Simulation summary

Within HSE06, the (10-10) surface of HfNiGa (P-62m) (11.8 Å film) is found to have a N(E) within ~0.2 eV of EF of 0.383 states/eV per atom. Within HSEsol, the (010) surface of Mg6InGa5 (C2/m) (12.9 Å film) (remark: doubtful) is found to have a N(E) within ~0.2 eV of EF of 0.333 states/eV per atom. The (100) surface of Ti2Pt2Pd (P4/mbm) (10.9 Å film) was studied in rMS-RPBEl, where its N(E) within ~0.2 eV of EF equals 0.917 states/eV per atom. Within r²SCAN+rVV10, Fe2Ir (C2/m, no. 12) is found to have a N(E) within ~0.2 eV of EF of 0.682 states/eV per atom, a spin polarisation in the vicinity of the Fermi level of -23.75 % and a largest on-site spin moment of 3.031 μ_B. Hf6Si2P (10-10) (P-62m, no. 189) (18.6 Å thin film) was studied in PBEsol, where its N(E) within ~0.2 eV of EF equals 0.567 states/eV per atom. Within HSEsol, Pb8Te (001) (I4/mmm, no. 139) (10.0 Å thin film) is found to have a N(E) within ~0.2 eV of EF of 0.418 states/eV per atom. Ni2B (001) (Pnma, no. 62) (9.3 Å thin film) was studied in LDA, where its N(E) within ~0.2 eV of EF equals 0.559 states/eV per atom. Within BEEF-vdW, LaZnGa3 (P2_1/m, no. 11) is found to have a N(E) within ~0.2 eV of EF of 0.341 states/eV per atom. Within HISS, EuHg (110) (Pm-3m, no. 221) (13.4 Å thin film) (remark: doubtful) is found to have a N(E) within ~0.2 eV of EF of 0.608 states/eV per atom. Within HSEsol, a film with its surfaces parallel to the (110) planes of Co2GaAl (roughly 8 Å in thickness, outermost Al sites occupied by In) (remark: doubtful) is found to have a N(E) within ~0.2 eV of EF of 0.321 states/eV per atom. PdNi5 (P-3m1, no. 164) was studied in r²SCAN+rVV10, where its N(E) within ~0.2 eV of EF equals 1.241 states/eV per atom, its spin polarisation in the vicinity of the Fermi level equals -75.29 % and its largest on-site spin moment equals 0.847 μ_B. Within HSE06, Mg3Y3IrZn2 (10-10) (P-62m, no. 189) (6.2 Å thin film) is found to have a N(E) within ~0.2 eV of EF of 0.786 states/eV per atom. The (110) surface of Pd8ZnIn2 (C2/m) (7.8 Å film) was studied in r²SCAN+SOC, where its N(E) within ~0.2 eV of EF equals 0.414 states/eV per atom. Within WC, La3Al2Sn2 (Immm, no. 71) is found to have a N(E) within ~0.2 eV of EF of 0.933 states/eV per atom. Y3GaSe2 (Immm, no. 71) was studied in optPBE-vdW, where its N(E) within ~0.2 eV of EF equals 0.238 states/eV per atom. Within LDA, the (110) surface of Pd4Cu5 (I4/mmm) (11.3 Å film) is found to have a N(E) within ~0.2 eV of EF of 0.644 states/eV per atom.